Relaxed structures from a DFT study of Ni on Al's site at the threading mixed (a+c) dislocation in AlN (P63mc)

They can include metastable forms and reference structures, such as a clean host or a free molecule. Learned potentials proposed many of the starting structures, and made any amorphous part.

The defect in the dipole's cell (Al335N336Ni, charge -2, net moment 1 μB), relaxed in r2SCAN:
672
Lattice="18.421 -18.8895 1.8583 18.7425 18.8895 -2.6399 0 0 9.9566" pbc="T T T"
N 16.713 11.723 -1.487
N 22.893 11.66 -1.545
N 15.496 14.413 -1.465
Al 27.498 7.223 -1.388
N 19.829 11.707 -1.432
Al 25.94 9.849 -1.259
N 21.567 14.384 -1.281
Al 13.494 9.962 -1.188
N 18.498 14.447 -1.25
Al 24.437 7.209 -1.072
Al 26.075 4.577 -1.033
Al 15.109 7.213 -1.016
Al 16.652 9.926 -0.959
Al 22.872 9.876 -0.998
Al 24.459 12.521 -1.015
Al 15.134 12.679 -0.97
N 20.401 17.113 -0.974
N 17.33 17.208 -0.954
Al 18.258 7.22 -0.893
Al 21.366 7.208 -0.912
Al 19.779 9.907 -0.9
Al 27.884 2.014 -0.773
Al 16.832 4.521 -0.805
Al 19.957 4.524 -0.772
Al 23.037 4.523 -0.84
Al 18.283 12.627 -0.813
Al 21.398 12.578 -0.826
Al 31.373 1.233 -0.693
Al 24.837 1.851 -0.675
Al 34.462 0.961 -0.619
Al 18.676 1.824 -0.581
Al 21.762 1.823 -0.605
Al 20.072 15.296 -0.578
Al 16.954 15.366 -0.601
Al 29.567 -0.531 -0.532
Al 23.576 -0.876 -0.391
Al 26.643 -0.808 -0.407
N 31.868 4.654 -0.267
Al 18.911 18.025 -0.267
Al 9.438 0.455 -0.074
Al 33.414 3.691 -0.072
Al 28.558 -3.501 0.03
N 7.095 4.413 -0.018
Al 6.548 0.777 0.054
Al 3.487 0.868 0.065
Al 13.179 -3.684 0.245
N 8.837 7.096 0.29
Al 5.429 3.538 0.388
N 29.05 4.575 0.385
N 10.41 9.914 0.429
Al 30.319 -6.111 0.466
N 10.376 4.267 0.474
N 27.46 7.226 0.49
N 8.721 -4.672 0.644
Al 8.62 3.436 0.599
N 11.968 7.114 0.636
N 25.907 9.871 0.626
Al 11.77 -6.38 0.724
Al 7.197 6.21 0.694
N 13.525 9.95 0.731
N 7.173 -7.28 0.801
Al 30.621 3.69 0.825
N 26.061 4.557 0.847
N 24.421 7.209 0.815
Al 29.044 6.349 0.911
N 15.127 7.194 0.898
N 16.665 9.93 0.95
N 22.855 9.888 0.894
N 24.418 12.556 0.873
N 15.166 12.706 0.949
Al 10.26 -9.03 0.995
Al 10.275 -3.886 1.015
N 32.689 -1.279 1.009
N 13.677 4.41 0.956
Al 10.367 6.13 1.03
N 18.269 7.212 1.011
N 21.367 7.204 0.984
N 19.781 9.909 1.001
N 27.906 1.947 1.115
N 16.852 4.497 1.103
N 19.972 4.509 1.128
N 23.045 4.511 1.053
Al 27.481 8.986 1.055
N 18.294 12.633 1.093
N 21.378 12.6 1.072
Al 8.745 -6.422 1.215
N 5.825 -4.577 1.171
Ni 32.826 -3.22 1.236
N 31.3 1.621 1.168
N 24.853 1.828 1.224
Al 11.944 8.986 1.167
N 29.547 -0.511 1.349
N 34.502 1.118 1.289
N 12.499 1.611 1.326
N 15.602 1.764 1.312
N 18.695 1.804 1.321
N 21.78 1.806 1.296
Al 25.992 6.34 1.323
Al 13.53 11.812 1.308
N 20.044 15.332 1.323
N 16.975 15.392 1.319
Al 27.639 3.737 1.403
Al 13.557 6.265 1.404
Al 15.074 9.037 1.438
Al 24.41 8.983 1.379
N 7.796 -1.972 1.501
N 20.514 -0.904 1.529
N 23.592 -0.895 1.509
N 26.649 -0.83 1.489
Al 12.158 3.444 1.534
Al 22.93 6.308 1.548
Al 22.908 11.654 1.543
N 4.731 -1.834 1.607
N 11.315 -1.335 1.634
N 14.347 -0.995 1.638
N 17.433 -0.916 1.569
Al 24.62 3.635 1.646
Al 16.712 6.323 1.587
Al 19.837 6.318 1.631
Al 18.216 9.024 1.573
Al 21.329 8.995 1.553
Al 19.821 11.697 1.643
Al 16.686 11.751 1.571
N 18.881 18.071 1.632
N 22.323 -14.387 1.714
N 19.207 -14.337 1.739
Al 7.383 -3.753 1.735
N 22.328 -3.615 1.726
Al 34.301 -0.72 1.666
Al 15.319 3.588 1.712
Al 15.298 14.527 1.681
N 19.236 -3.611 1.755
N 25.448 -3.587 1.778
Al 31.287 -0.519 1.815
N 9.413 0.486 1.789
Al 18.449 3.619 1.772
Al 21.549 3.615 1.752
N 33.384 3.821 1.809
Al 18.463 14.407 1.823
Al 21.548 14.361 1.802
N 16.155 -14.27 1.907
N 20.933 -11.685 1.878
N 24.08 -11.736 1.926
N 22.548 -9.019 1.931
N 20.935 -6.315 1.874
N 24.059 -6.321 1.899
N 16.171 -3.633 1.871
N 28.623 -3.448 1.936
N 6.56 0.817 1.945
Al 23.365 0.92 1.934
Al 26.454 0.992 1.874
Al 29.51 1.34 1.914
Al 18.825 -17.979 1.955
N 17.836 -11.643 1.988
N 19.43 -8.99 1.966
N 25.694 -9.029 2.038
N 17.842 -6.306 1.969
Al 4.393 -3.644 1.982
Al 14.125 0.837 2.009
N 3.514 0.902 1.964
Al 17.194 0.902 1.99
Al 20.277 0.91 1.972
N 16.344 -8.979 2.147
N 27.215 -6.258 2.05
N 13.154 -3.759 2.111
Al 33.007 2.041 2.053
Al 17.302 17.142 2.123
Al 20.369 17.079 2.105
Al 20.729 -15.298 2.221
N 14.78 -6.342 2.198
Al 19.014 -1.799 2.208
Al 22.097 -1.798 2.177
Al 25.19 -1.764 2.18
Al 28.283 -1.637 2.166
Al 11.172 0.523 2.176
Al 17.659 -15.266 2.311
N 14.77 -11.612 2.275
Al 15.944 -1.822 2.286
Al 9.481 -1.48 2.333
Al 6.341 -1.019 2.281
Al 3.242 -0.921 2.337
N 5.453 3.572 2.295
Al 22.475 -12.616 2.426
N 30.425 -6.108 2.407
Al 20.81 -4.505 2.375
Al 23.927 -4.496 2.385
Al 12.895 -1.97 2.401
Al 19.374 -12.582 2.462
Al 20.986 -9.901 2.514
Al 24.11 -9.926 2.546
N 13.27 -8.977 2.468
Al 19.407 -7.198 2.529
Al 22.51 -7.209 2.487
Al 17.739 -4.504 2.458
Al 27.117 -4.406 2.501
N 8.634 3.436 2.488
Al 17.903 -9.88 2.632
Al 25.657 -7.188 2.572
N 11.72 -6.348 2.603
Al 8.189 1.596 2.648
N 30.428 3.771 2.611
N 7.222 6.223 2.603
Al 16.319 -12.542 2.664
N 11.733 -11.609 2.695
Al 27.253 -9.939 2.73
Al 16.347 -7.204 2.705
Al 14.719 -4.552 2.663
Al 5.107 1.743 2.657
Al 2.025 1.806 2.666
Al 28.819 -7.094 2.807
N 10.151 -3.668 2.784
N 28.954 6.377 2.793
Al 14.842 -9.863 2.9
N 10.212 -9.004 2.875
Al 31.965 4.651 2.863
N 27.424 8.983 2.94
Al 13.3 -7.216 3.027
Al 30.557 -4.232 2.974
Al 7.097 4.377 3.044
N 10.419 6.122 2.952
Al 13.294 -12.518 3.066
N 8.694 -6.369 3.093
Al 11.708 -4.561 3.116
N 32.236 -3.284 3.139
N 11.976 8.957 3.083
N 25.929 6.316 3.211
N 13.56 11.783 3.219
Al 11.793 -9.87 3.289
N 27.52 3.678 3.27
N 13.586 6.241 3.314
Al 8.807 7.09 3.349
N 15.098 9.018 3.349
N 24.371 8.97 3.268
N 12.142 3.448 3.427
N 22.888 6.285 3.443
N 21.313 8.986 3.449
N 22.894 11.659 3.433
Al 10.266 -7.258 3.465
N 34.273 -0.707 3.548
N 24.548 3.597 3.539
Al 29.082 4.635 3.481
N 16.711 6.302 3.493
N 19.816 6.297 3.531
N 18.223 9.013 3.476
Al 10.38 9.913 3.484
N 16.719 11.742 3.48
N 19.833 11.702 3.544
N 7.29 -3.669 3.601
N 15.299 3.562 3.618
Al 10.419 4.3 3.558
Al 27.489 7.236 3.59
N 15.349 14.501 3.601
N 31.302 -0.469 3.655
N 18.416 3.591 3.676
N 21.5 3.584 3.651
Al 11.95 7.134 3.695
Al 25.938 9.854 3.719
N 18.489 14.424 3.727
N 21.564 14.381 3.698
Al 8.839 -4.632 3.76
N 23.314 0.883 3.835
N 26.41 0.955 3.777
N 29.501 1.319 3.803
Al 13.501 9.957 3.795
N 18.856 -17.926 3.859
Al 7.222 -7.267 3.897
N 4.337 -3.599 3.874
N 14.099 0.8 3.905
N 17.158 0.867 3.889
N 20.233 0.876 3.873
N 33.017 2.071 3.936
Al 26.068 4.579 3.948
Al 24.434 7.21 3.906
Al 32.661 -1.601 3.986
Al 13.654 4.459 4.016
Al 15.111 7.214 3.963
Al 16.653 9.933 4.017
Al 22.872 9.876 3.98
Al 24.458 12.521 3.964
Al 15.145 12.667 4.009
N 20.395 17.105 4.007
N 17.316 17.17 4.021
N 20.751 -15.263 4.123
N 18.971 -1.832 4.107
N 22.056 -1.83 4.078
N 25.153 -1.798 4.081
N 28.249 -1.682 4.066
N 11.155 0.551 4.051
Al 23.035 4.523 4.139
Al 18.257 7.222 4.085
Al 21.365 7.208 4.067
Al 19.782 9.904 4.08
N 17.675 -15.202 4.207
N 15.903 -1.861 4.182
N 9.426 -1.378 4.234
N 6.29 -0.965 4.183
N 3.199 -0.874 4.238
Al 27.873 2.033 4.217
Al 16.833 4.522 4.174
Al 19.956 4.524 4.206
Al 18.294 12.611 4.175
Al 21.4 12.576 4.154
N 22.487 -12.593 4.328
Al 5.837 -4.601 4.268
N 20.777 -4.527 4.274
N 23.902 -4.521 4.291
N 12.878 -2.024 4.279
Al 31.381 1.279 4.334
Al 24.838 1.851 4.304
N 19.377 -12.553 4.358
N 20.978 -9.892 4.414
N 19.379 -7.205 4.425
N 22.493 -7.218 4.391
N 17.695 -4.531 4.351
N 27.084 -4.454 4.415
Al 34.489 1.002 4.363
Al 12.501 1.68 4.396
Al 15.588 1.797 4.386
Al 18.677 1.824 4.397
Al 21.763 1.823 4.374
Al 16.962 15.342 4.366
Al 20.066 15.29 4.403
N 17.883 -9.866 4.524
N 24.113 -9.926 4.454
N 25.649 -7.211 4.486
N 14.657 -4.586 4.547
Al 29.575 -0.497 4.458
N 8.141 1.657 4.539
Al 17.368 -17.011 4.595
N 16.308 -12.5 4.55
N 27.268 -9.964 4.645
N 16.305 -7.21 4.593
Al 7.741 -2.047 4.6
Al 17.421 -0.891 4.647
Al 20.502 -0.886 4.606
Al 23.585 -0.878 4.587
Al 26.659 -0.807 4.574
N 5.072 1.79 4.556
N 1.99 1.851 4.566
N 28.819 -7.155 4.72
Al 4.697 -1.868 4.684
Al 11.286 -1.214 4.729
Al 14.336 -0.951 4.713
N 31.903 4.708 4.729
Al 18.895 18.012 4.711
Al 19.247 -14.365 4.822
Al 22.344 -14.415 4.788
N 14.808 -9.849 4.785
Al 19.23 -3.593 4.834
Al 22.321 -3.598 4.799
Al 25.449 -3.568 4.841
N 13.259 -12.47 4.945
N 13.243 -7.235 4.911
N 30.346 -4.32 4.87
Al 9.439 0.454 4.904
Al 33.421 3.711 4.916
Al 16.213 -14.3 5.002
Al 20.95 -11.696 4.956
Al 24.076 -11.745 4.995
Al 19.445 -8.986 5.047
Al 22.547 -9.014 5.005
Al 20.934 -6.302 4.952
Al 24.05 -6.305 4.972
N 11.623 -4.637 4.985
Al 16.173 -3.605 4.955
Al 28.64 -3.483 5.02
Al 6.55 0.777 5.033
Al 3.493 0.869 5.044
N 7.095 4.412 4.959
Al 17.875 -11.654 5.075
Al 25.678 -9.024 5.105
Al 17.852 -6.292 5.052
Al 27.194 -6.247 5.123
N 11.743 -9.872 5.17
Al 16.376 -8.973 5.235
Al 13.18 -3.683 5.223
N 10.207 -7.28 5.345
Al 14.802 -6.321 5.292
N 28.981 4.648 5.338
N 8.833 7.089 5.266
Al 14.831 -11.618 5.363
Al 30.354 -6.144 5.443
Al 5.43 3.537 5.367
N 10.399 9.892 5.397
N 10.375 4.264 5.451
N 27.444 7.25 5.472
Al 13.315 -8.986 5.562
N 8.721 -4.67 5.622
Al 8.62 3.434 5.576
N 11.965 7.107 5.613
N 25.9 9.88 5.605
Al 11.77 -6.378 5.702
Al 30.563 3.88 5.724
Al 7.196 6.206 5.672
N 13.521 9.93 5.711
Al 11.787 -11.624 5.792
N 7.173 -7.278 5.779
N 26.058 4.558 5.83
N 24.416 7.212 5.793
N 32.651 -1.567 5.891
N 13.677 4.408 5.934
Al 29.023 6.396 5.901
N 15.127 7.189 5.876
N 16.666 9.923 5.924
N 22.852 9.89 5.873
N 24.414 12.56 5.852
N 15.153 12.652 5.907
Al 10.257 -9.024 5.972
Al 10.275 -3.883 5.993
Al 32.256 -3.407 6.022
N 23.043 4.511 6.032
Al 10.365 6.125 6.008
N 18.269 7.21 5.989
N 21.365 7.204 5.963
Al 27.473 9.003 6.037
N 19.779 9.91 5.98
N 5.824 -4.577 6.15
N 27.924 1.954 6.1
N 16.853 4.496 6.082
N 19.972 4.509 6.106
Al 11.937 8.976 6.146
N 18.283 12.628 6.079
N 21.373 12.6 6.05
Al 8.744 -6.42 6.193
N 31.41 1.383 6.228
N 24.858 1.827 6.202
N 29.558 -0.556 6.325
N 34.499 1.039 6.265
N 12.499 1.61 6.304
N 15.602 1.763 6.29
N 18.696 1.804 6.299
N 21.782 1.806 6.274
Al 25.986 6.344 6.302
Al 13.508 11.792 6.289
N 20.022 15.327 6.301
N 16.915 15.38 6.251
Al 27.638 3.746 6.397
Al 13.556 6.263 6.382
Al 15.074 9.031 6.417
Al 24.407 8.985 6.358
N 17.335 -16.973 6.493
N 7.795 -1.972 6.48
N 17.433 -0.916 6.547
N 20.515 -0.904 6.507
N 23.593 -0.896 6.486
N 26.654 -0.835 6.467
Al 12.158 3.442 6.512
Al 22.928 6.309 6.527
Al 21.327 8.996 6.532
Al 22.904 11.656 6.522
N 4.728 -1.835 6.586
N 11.315 -1.335 6.613
N 14.348 -0.995 6.616
Al 34.252 -0.81 6.615
Al 24.618 3.634 6.624
Al 16.712 6.321 6.566
Al 19.837 6.317 6.61
Al 18.216 9.022 6.551
Al 16.676 11.739 6.563
Al 19.816 11.7 6.626
Al 15.222 14.467 6.643
N 18.855 18.06 6.606
N 22.326 -14.386 6.692
N 19.213 -14.331 6.718
Al 7.382 -3.752 6.714
N 19.237 -3.61 6.733
N 22.329 -3.615 6.702
N 25.448 -3.591 6.745
Al 15.319 3.587 6.69
Al 21.548 3.615 6.73
N 16.172 -3.632 6.848
Al 31.324 -0.562 6.766
N 9.413 0.485 6.767
Al 18.449 3.619 6.75
N 33.399 3.777 6.787
Al 18.419 14.414 6.803
Al 21.534 14.362 6.781
Al 18.837 -17.971 6.936
N 16.162 -14.259 6.888
N 20.934 -11.683 6.856
N 24.079 -11.738 6.904
N 19.432 -8.988 6.944
N 22.547 -9.019 6.909
N 17.843 -6.304 6.947
N 20.936 -6.315 6.852
N 24.058 -6.322 6.877
N 28.612 -3.482 6.907
N 6.559 0.816 6.923
N 3.513 0.899 6.943
Al 20.278 0.91 6.95
Al 23.368 0.919 6.912
Al 26.466 0.991 6.851
Al 29.559 1.329 6.879
N 17.841 -11.638 6.967
N 25.69 -9.034 7.016
N 27.207 -6.274 7.033
Al 4.39 -3.644 6.962
Al 14.125 0.837 6.987
Al 17.194 0.902 6.967
Al 33.032 1.993 7.03
N 16.348 -8.973 7.124
N 13.154 -3.759 7.089
Al 28.281 -1.654 7.147
Al 17.263 17.126 7.095
Al 20.353 17.078 7.08
Al 20.732 -15.296 7.2
N 14.779 -11.595 7.249
N 14.781 -6.339 7.176
Al 19.014 -1.799 7.186
Al 22.097 -1.798 7.154
Al 25.188 -1.766 7.154
Al 11.172 0.523 7.154
Al 17.668 -15.253 7.294
N 30.394 -6.211 7.335
Al 15.944 -1.822 7.264
Al 9.48 -1.479 7.312
Al 6.339 -1.019 7.259
Al 3.236 -0.924 7.316
N 5.452 3.571 7.274
Al 19.377 -12.579 7.441
Al 22.475 -12.616 7.404
N 13.272 -8.971 7.447
Al 17.74 -4.503 7.436
Al 20.81 -4.504 7.352
Al 23.923 -4.496 7.361
Al 12.896 -1.969 7.379
Al 20.986 -9.901 7.493
Al 24.107 -9.929 7.526
Al 19.407 -7.197 7.507
Al 22.508 -7.21 7.466
Al 27.088 -4.419 7.486
N 8.633 3.435 7.466
N 30.428 3.717 7.493
Al 16.322 -12.533 7.642
Al 17.904 -9.877 7.61
Al 25.649 -7.196 7.557
N 11.72 -6.346 7.581
Al 14.72 -4.551 7.641
Al 8.188 1.594 7.626
Al 5.106 1.741 7.635
Al 2.021 1.801 7.644
N 7.219 6.218 7.581
N 11.731 -11.595 7.674
Al 27.247 -9.951 7.707
Al 16.348 -7.2 7.683
Al 28.803 -7.134 7.8
N 10.15 -3.666 7.763
Al 31.967 4.599 7.825
N 28.967 6.35 7.783
N 8.84 8.911 7.765
Al 14.847 -9.851 7.879
N 10.208 -8.997 7.853
Al 30.349 -4.354 7.924
N 32.099 -3.512 7.876
N 10.418 6.118 7.931
N 27.428 8.975 7.921
Al 13.3 -7.211 8.005
Al 7.096 4.374 8.022
Al 13.307 -12.471 8.055
N 8.691 -6.365 8.072
Al 11.707 -4.559 8.095
N 11.972 8.947 8.063
N 25.931 6.314 8.187
N 24.372 8.969 8.247
N 13.533 11.788 8.208
Al 11.791 -9.857 8.266
N 27.537 3.678 8.261
N 13.585 6.238 8.293
Al 8.804 7.084 8.329
N 15.094 9.016 8.328
Al 10.265 -7.252 8.444
N 12.142 3.446 8.406
N 22.889 6.285 8.422
N 21.312 8.988 8.428
N 34.197 -0.779 8.503
N 24.552 3.597 8.516
Al 10.419 4.298 8.537
Al 29.129 4.591 8.48
N 16.711 6.301 8.472
N 19.816 6.296 8.51
N 18.223 9.008 8.455
Al 10.372 9.897 8.469
N 7.286 -3.668 8.58
N 31.288 -0.57 8.633
N 15.299 3.561 8.597
N 21.501 3.584 8.629
Al 8.837 -4.629 8.739
N 18.416 3.591 8.654
Al 11.95 7.13 8.674
N 18.855 -17.94 8.836
N 23.312 0.884 8.813
N 26.406 0.953 8.752
N 29.5 1.28 8.754
Al 7.218 -7.261 8.877
N 4.328 -3.599 8.853
N 14.098 0.8 8.883
N 17.157 0.867 8.867
N 20.231 0.877 8.851
N 33.013 2.036 8.905
N 28.219 -1.694 9.045
N 11.154 0.551 9.029
Al 13.654 4.457 8.995
N 20.75 -15.268 9.102
N 18.968 -1.833 9.085
N 22.049 -1.83 9.056
N 25.136 -1.798 9.057
Al 32.604 -1.71 9.131
N 17.674 -15.223 9.187
Al 5.831 -4.598 9.247
N 15.901 -1.862 9.161
N 9.424 -1.377 9.213
N 6.286 -0.965 9.162
N 3.189 -0.876 9.215
N 19.375 -12.559 9.337
N 22.485 -12.595 9.307
N 17.692 -4.532 9.33
N 20.768 -4.528 9.252
N 23.875 -4.522 9.266
N 12.877 -2.025 9.258
N 20.976 -9.894 9.393
N 24.11 -9.929 9.433
N 19.377 -7.207 9.403
N 22.488 -7.221 9.37
N 26.996 -4.459 9.389
Al 12.5 1.68 9.375
Al 15.587 1.797 9.364
N 16.306 -12.511 9.528
N 17.88 -9.87 9.502
N 25.638 -7.219 9.467
N 14.656 -4.587 9.526
N 8.139 1.657 9.517
N 1.981 1.847 9.544
N 5.068 1.79 9.535
Al 17.36 -17.041 9.57
N 16.302 -7.214 9.572
Al 7.738 -2.045 9.578
Al 17.418 -0.891 9.625
Al 20.498 -0.886 9.585
N 28.791 -7.206 9.712
N 30.021 -4.482 9.677
Al 4.69 -1.867 9.662
Al 11.284 -1.215 9.707
Al 14.335 -0.951 9.692
Al 19.244 -14.373 9.8
Al 22.343 -14.418 9.766
N 14.806 -9.86 9.765
Al 19.225 -3.594 9.813
Al 22.308 -3.598 9.779
Al 25.409 -3.567 9.826
N 13.261 -12.497 9.93
Al 20.948 -11.699 9.935
N 13.242 -7.239 9.889
Al 20.931 -6.303 9.93
Al 24.046 -6.305 9.949
Al 16.171 -3.606 9.934
Al 16.215 -14.315 9.979
Al 24.075 -11.748 9.973
Al 19.443 -8.989 10.026
Al 22.545 -9.016 9.983
Al 17.849 -6.294 10.031
N 11.623 -4.639 9.963
Al 17.872 -11.66 10.053
N 11.744 -9.882 10.148
Al 25.677 -9.027 10.083
Al 27.191 -6.245 10.091
Al 16.373 -8.978 10.215
Al 14.83 -11.633 10.349
N 10.208 -7.285 10.324
Al 14.801 -6.323 10.271
Al 13.314 -8.992 10.542
Al 11.794 -11.636 10.776
N 17.316 -16.996 11.465
